With SCAN, we obtain for the (10-11) face of germanium (Ge) [P63/mmc] (t_film = 9.3 Å) (remark: doubtful: it includes the strain energy of another functional's geometry) a surface energy of 0.40 J/m2. As measured, Ge (Fd-3m) has a surface energy of 1.06 J/m² ({111} implied).

Calculations on a neutral Cr interstitial in Rb3Cr2Cl9 [P63/mmc] (28-atom cell, from the pure elements) with DFT-r2SCAN (remark: doubtful: it includes the strain energy of another functional's geometry) yield a formation energy of -0.19 eV.

With DFT (LDA), we obtain for FeHSe2 [Pnnm] (remark: doubtful: it includes the strain energy of another functional's geometry) a formation energy of -0.24 eV/atom.

Calculations on platinum at the gold position in purple plague (Al2Au) [Fm-3m] (substituted fraction x = 1/8) with WC yield a density of states within about 0.4 eV of the Fermi level of 0.316 states/eV per atom.

Calculations on Hf5Zr(11-20) surface [P-6m2] (t_film = 4.7 Å) with DFT-PBEsol yield a surface energy of 1.96 J/m2.

Calculations on ordered In0.8Ga0.2Sb [R3m] with DFT-PBEsol yield a formation energy of -0.07 eV/atom.

With HSE06@PBE, we obtain for Ge2SeSnTe2(11-20) surface [P3m1] (t_film = 8.4 Å) an electron affinity of 3.93 eV.

With DFT-PBE, we obtain for Pd3PtTe4(10-10) surface [P-3m1] (t_film = 7.2 Å) a density of states within about 0.2 eV of the Fermi level of 0.483 states/eV per atom.